Zr3VO8 (Pm-3m), at p = 2 GPa by DFT-r2SCAN => net magnetization 0.1 Bohr magnetons per atom